1. In3AlN3Sb (space group Pmm2), +2.4% shear strain between [100] and [001]: DFT-PBEsol nearest-neighbor distance averaged over all atoms 2.136 Å, minimum first-shell distance around Al 1.935 Å, longest Al–neighbour distance in the first coordination sphere 1.935 Å